formula, symmetry, method, result
La2IrSi, Amm2, DFT-r2SCAN, average Bader volume of La 23.7 Å^3; average Bader volume of Ir 29.9 Å^3; average Bader volume of Si 23.8 Å^3
tetragonal Ge2 Hf1 Ni9, "P4/mmm, #123", DFT-r2SCAN, average Bader volume of Hf 11.7 Å^3; average Bader volume of Ni 11.3 Å^3; average Bader volume of Ge 12.5 Å^3
monoclinic Ag1 Au1 S3 Te1, "P2₁/m, #11", DFT-r2SCAN, average Bader volume of Ag 21.3 Å^3; average Bader volume of Au 21.7 Å^3; average Bader volume of Te 27.8 Å^3; average Bader volume of S 23.1 Å^3
MgPd3Al9, C2/m, DFT-r2SCAN, average Bader volume of Mg 6.9 Å^3; average Bader volume of Pd 27.4 Å^3; average Bader volume of Al 13.3 Å^3
monoclinic Ru1 Sc4 Te1, "P2₁/m, #11", DFT-r2SCAN, average Bader volume of Sc 14.8 Å^3; average Bader volume of Ru 33.5 Å^3; average Bader volume of Te 40.0 Å^3
monoclinic Cr2 Na2 S6 Sn1, "C2/m, #12", DFT-r2SCAN, average Bader volume of Na 9.5 Å^3; average Bader volume of Cr 9.8 Å^3; average Bader volume of Sn 14.2 Å^3; average Bader volume of S 28.3 Å^3
monoclinic lithium scandium bromide, "C2, #5", r2SCAN+rVV10, average Bader volume of Li 3.8 Å^3; average Bader volume of Sc 10.2 Å^3; average Bader volume of Br 36.7 Å^3
tetragonal Mn1 Pt7 Sb2, "I4/mmm, #139", DFT-r2SCAN, average Bader volume of Mn 9.7 Å^3; average Bader volume of Pt 19.0 Å^3; average Bader volume of Sb 16.8 Å^3
hexagonal Al3 Ni2 Pd1 Y3, "P-62m, #189", DFT-r2SCAN, average Bader volume of Y 15.6 Å^3; average Bader volume of Ni 23.3 Å^3; average Bader volume of Pd 30.1 Å^3; average Bader volume of Al 15.0 Å^3
Ti2V2Al, C2/m, DFT-r2SCAN, average Bader volume of Ti 13.0 Å^3; average Bader volume of V 16.0 Å^3; average Bader volume of Al 20.3 Å^3
monoclinic Bi2 N1 Se1 Sr6, "P2₁/c, #14", r2SCAN+rVV10, average Bader volume of Sr 22.5 Å^3; average Bader volume of Bi 66.8 Å^3; average Bader volume of N 22.6 Å^3; average Bader volume of Se 39.3 Å^3
monoclinic Co3 P2 Y1, "C2/m, #12", DFT-r2SCAN, average Bader volume of Y 13.2 Å^3; average Bader volume of Co 11.2 Å^3; average Bader volume of P 15.2 Å^3